Simulation summary

With r²SCAN+rVV10, we obtain for the lanthanum titanium gallium oxide La₂TiGaO₆ (P4/mmm) (pressure: 5 GPa) (remark: doubtful) a spin polarization near the Fermi level of 66.94 %.
With r²SCAN, we obtain for Ag₂CuIn intermetallic (P3m1) (pressure: 4 GPa) a volume of 17.0 Å^3/atom.
With GGA-PBE, we obtain for CuZnAlSb2 (Pmmm) a volume of 21.8 Å^3/atom.
With revPBE, we obtain for the potassium tantalum niobium oxide K₂TaNbO₆ (P4mm) (under biaxial strain of -2% in the (001) plane) (remark: doubtful) an orientationally averaged effective hole mass (harmonic average) of 1.695 m_e.
With SevenNet-0 (machine-learned potential), we obtain for ordered Ta₁.₆Nb₀.₄Ge (C2/m) a volume of 18.0 Å^3/atom.
With GGA-PBEsol, we obtain for Li2NF (P-6m2) (at 10 GPa) a cell length a of 2.900 angstrom, a lattice constant c of 8.536 angstrom, a density of 2.505 g cm⁻³, a mean nearest-neighbor separation of 1.796 angstrom, a minimum distance from F to its nearest neighbors of 1.989 angstrom and a maximum first-shell F–neighbour separation r_max of 2.061 angstrom.
With HSE06@PBE, we obtain for Ca₂SbPO₆ (Fm3̄m) a computed band gap of 2.89 eV.
Calculations on Hg₂PF (R3m) with GGA-PBEsol yield a volume of 23.1 Å^3/atom.
With GGA-PBEsol, we obtain for the lead calcium ruthenium oxide PbCaRu₂O₆ (I4̄2m) a magnetic moment of 0.28 μB per atom.
With r²SCAN, we obtain for ordered Ge₀.₅Si₀.₅O₂ (P2₁) (remark: doubtful) an orientationally averaged effective hole mass (harmonic average) of 3.563 m_e.
Calculations on breithauptite (nickel antimonide) (P6₃/mmc) (under uniaxial strain of +2% in the [0001] direction, other dimensions fixed) with MACE-MPA-0 (machine-learned potential) (remark: without LO-TO splitting) yield a highest-frequency Γ mode without LO–TO splitting of 222 cm⁻¹.
With GGA-PBEsol, we obtain for layered α-lithium aluminate (under biaxial strain of -0.5% in the (112̄0) plane) an elastic strain energy of 0.443 meV/atom and a half-trace of the in-plane stress tensor (compression negative) of -1.761 GPa.